Formula  Symmetry  Case  Functional  Result  expt.
MgZnSb  Pnma  -  DFT-PBE  formation energy -0.12 eV/atom  -
TiO2  P6222  -  hybrid DFT (HSE06)  formation energy -3.14 eV/atom  TiO2 (phase not stated): formation enthalpy = -939.7 kJ/mol (298.15 K)
TiVN2  R-3m  no spin  DFT (r2SCAN)  bulk elastic modulus 316 GPa  -
CaReB4  Cmmm  -  DFT-PBE  calculated VBM–CBM gap 0.00 eV  -
VCl3  P6_3/mcm  -  r2SCAN+U+rVV10  max. atomic moment 1.69 μB; saturation magnetization 0.00 T; energy advantage of parallel spin alignment over the best alternative arrangement -40 meV per magnetic atom  -
TlAgOF2  Pnma  -  DFT-PBE  net spin moment 0.00 μB/atom  -
Ag8O7  I-4m2  -  DFT (r2SCAN)  formation energy -0.09 eV/atom  -
Li2La  Fd-3m  -  DFT (r2SCAN)  theoretical density 3.17 g/cm3; atomisation energy per atom 2.26 eV/atom  -
GdMgZn  P-62m  -  DFT-PBE  shear modulus 23 GPa; Young modulus 59 GPa  -
AgNi(HF2)F4  P-1  -  r2SCAN+U  mean atomic volume 12.3 A^3/atom  -
UOs2Si2  I4/mmm  -  DFT-PBE  mean atomic volume 16.6 A^3/atom  -
Cd2PtS4  Cmmm  -  r2SCAN+rVV10  formation energy -0.58 eV/atom  -